DFT results

3C-SiC (F-43m), Sb substituting for Si, 1 in 16
functional: r²SCAN
remark: doubtful: the moment doesn't fit the electron count, so bands are partly filled on this k-mesh
net spin moment of the cell: 0.777 μB
largest spin moment on one atom: 0.018 μB

GaAl₅As₆ (P3m1), Si atom occupying an As lattice site (site 4 of 6), with 4.17% silicon
functional: GGA-PBEsol
remark: doubtful: the moment doesn't fit the electron count, so bands are partly filled on this k-mesh
net spin moment of the cell: 0.556 μB
largest spin moment on one atom: 0.059 μB

β-MgCl₂, Se atom occupying a Cl lattice site, +1% (0001) epitaxial strain, dopant fraction 1/36
functional: PBEsol+D3(BJ)
net spin moment of the cell: 1 μB
largest spin moment on one atom: 0.737 μB

GaAl₂N₃ (P3m1), neutral Al vacancy (site 2 of 2), 24-atom host supercell
functional: revPBE
remark: doubtful: the moment doesn't fit the electron count, so bands are partly filled on this k-mesh
net spin moment of the cell: 2.795 μB
largest spin moment on one atom: 0.651 μB